Within SOGGA, neutral Sc on the Hf site (next to 3 Hf, 1 Sc and 12 Zn) in intermetallic ScHf3Zn8 (P3m1, #156) (supercell of 36 atoms) is found to have a mean density of states in a window of roughly ±0.4 eV centred on EF of 0.868 states/eV per atom.
A Sn-on-Mg substitution in intermetallic Mg2Pt9Ag (P4/mmm, #123) (1 in every 8 substituted) was studied in r2SCAN, where its mean density of states in a window of roughly ±0.4 eV centred on EF equals 0.732 states/eV per atom.
Within r2SCAN+D3(BJ)-ATM+SOC, a neutral C vacancy (site 6 of 8) in Zr3Ta5C8 (Cm) (48-atom cell) is found to have a mean density of states in a window of roughly ±0.4 eV centred on EF of 0.256 states/eV per atom.
Within LDA, neutral Ag on the Sn site (site 2 of 3) in intermetallic La2Ag3CuSn4 (P-4m2, #115) (supercell of 30 atoms) is found to have a mean density of states in a window of roughly ±0.4 eV centred on EF of 0.390 states/eV per atom.
Within WC, GaNb2C MAX phase (P6_3/mmc, #194) is found to have a mean density of states in a window of roughly ±0.4 eV centred on EF of 0.406 states/eV per atom.
Within HSE06, a Co-on-Ni substitution in magnesium nickel oxide MgNi2O4 (Cmcm, #63) (1 in every 12 substituted) is found to have a mean density of states in a window of roughly ±0.4 eV centred on EF of 0.051 states/eV per atom, a near-EF spin polarization of 100 %, a total magnetic moment per cell of 11 Bohr magnetons and a largest single-site spin moment (m_max) of 1.503 Bohr magnetons.
Au substituting for Ni in Pd2Ni2GeSi (P4mm) (1 in 8) was studied in r2SCAN, where its mean density of states in a window of roughly ±0.4 eV centred on EF equals 0.294 states/eV per atom.
A vanadium-on-Cr substitution (site 2 of 2) in chromium aluminum carbide Cr2AlC (R3m, #160) (1 in every 14 substituted) was studied in HSE06, where its mean density of states in a window of roughly ±0.4 eV centred on EF equals 0.365 states/eV per atom.
A neutral Ti vacancy in intermetallic TiMo5PtAl (Pmm2, #25) (supercell of 32 atoms) was studied in r2SCAN+D3(BJ)-ATM, where its mean density of states in a window of roughly ±0.4 eV centred on EF equals 0.856 states/eV per atom.
Within HSE06, intermetallic Ti5In6 (Immm, #71) is found to have a mean density of states in a window of roughly ±0.4 eV centred on EF of 0.489 states/eV per atom.
Within rev-vdW-DF2, a neutral Ge vacancy in WVGeSi3 (Amm2, #38) (supercell of 36 atoms) is found to have a mean density of states in a window of roughly ±0.4 eV centred on EF of 0.441 states/eV per atom.
intermetallic Ag2Cu (P4/nmm, #129) was studied in HSE06, where its mean density of states in a window of roughly ±0.4 eV centred on EF equals 0.242 states/eV per atom.
Within BEEF-vdW, Mg substituting for Ir in Mo3Ir (Pm-3n) (1 in 8) is found to have a mean density of states in a window of roughly ±0.4 eV centred on EF of 1.064 states/eV per atom.
Within LDA, a Fe-on-Si substitution in hexagonal Ti5Si3 (1 in every 12 substituted) is found to have a mean density of states in a window of roughly ±0.4 eV centred on EF of 0.822 states/eV per atom.
Ca2Rh4NiB4 (Fmmm) was studied in HSE06 (remark: doubtful: the average over energy may be far from the value at the Fermi level itself, and can even change the other way), where its mean density of states in a window of roughly ±0.4 eV centred on EF equals 0.108 states/eV per atom.
the tantalum copper nitride Ta17CuN18 (R3m, #160) was studied in MS1, where its mean density of states in a window of roughly ±0.4 eV centred on EF equals 0.193 states/eV per atom.